First-principles data

AgHg2AlTe4 in I-42m, In substituting for Hg, 10% In by rev-vdW-DF2 => theoretical gap between filled and empty levels 0.000 eV
Ti$_3$Ni$_4$Ge$_2$Si$_2$ in #12, Zn$_{\mathrm{Ni}}$ center, 1 in 12 by AM05 => theoretical gap between filled and empty levels 0.000 eV
spinel ZnGa2O4 in Fd-3m, Se substituting for Ga, 1 in 8 by r2SCAN+D3(BJ) => theoretical gap between filled and empty levels 1.124 eV
YSc$_4$GaN$_6$ in #10, neutral V$_{\mathrm{N}}$ center (site 1 of 4), 24-atom cell by DFT (PBEsol) => theoretical gap between filled and empty levels 0.000 eV
Hg3SeTe2 in Imm2, Au substituting for Hg (next to 2 Se and 2 Te), 1 in 15 by DFT (PBEsol) => theoretical gap between filled and empty levels 0.000 eV
Sn7SiGe8 in P1 by vdW-DF3-opt2 => theoretical gap between filled and empty levels 0.000 eV
SnGe$_5$Si$_2$ in #156, As$_{\mathrm{Si}}$ center (site 4 of 4), 1 in 12 by GFN1-xTB (tight binding) => theoretical gap between filled and empty levels 0.000 eV
Hg$_2$ZnTe$_3$ in #119 by DFT (r2SCAN) => theoretical gap between filled and empty levels 0.107 eV
Sr$_5$Sn$_3$ in #69 by DFT (PBEsol) => theoretical gap between filled and empty levels 0.000 eV
Cd$_5$Hg$_3$Se$_6$Te$_2$ in #1, neutral Hg$_{\mathrm{i}}$ center, 32-atom cell by HSEsol => theoretical gap between filled and empty levels 0.153 eV
Bi2Sb4S2Te7 in P3m1, neutral Te vacancy (site 3 of 7), 45-atom cell by HSE06+D3(BJ) => theoretical gap between filled and empty levels 0.187 eV
Cd$_2$SnSe$_4$ in #121, Au$_{\mathrm{Cd}}$ center, 1 in 10 by RS-DDH => theoretical gap between filled and empty levels 0.922 eV, net spin moment of the cell 1 μB, largest spin moment on one atom 0.229 μB
Pb$_2$SeTe in #129, neutral V$_{\mathrm{Te}}$ center, 32-atom cell by hybrid DFT (HSE06) (remark: doubtful: the moment doesn't fit the electron count, so bands are partly filled on this k-mesh) => theoretical gap between filled and empty levels 0.000 eV, net spin moment of the cell 0.746 μB, largest spin moment on one atom 0.137 μB
TlPbBr$_3$ in #63, Se$_{\mathrm{Br}}$ center (2-fold site), 1 in 18 by RS-DDH => theoretical gap between filled and empty levels 1.998 eV, net spin moment of the cell 1 μB, largest spin moment on one atom 0.544 μB
Mo$_3$S$_3$Se$_2$Te in #1, neutral V$_{\mathrm{Mo}}$ center (next to 2 S, 2 Se and 2 Te), 36-atom cell by HISS => theoretical gap between filled and empty levels 0.524 eV, net spin moment of the cell 2 μB, largest spin moment on one atom 0.507 μB
Hg$_4$Zn$_3$Te$_7$ in #8, Al$_{\mathrm{Hg}}$ center (site 4 of 4), 1 in 12 by DFT (PBEsol) => theoretical gap between filled and empty levels 0.000 eV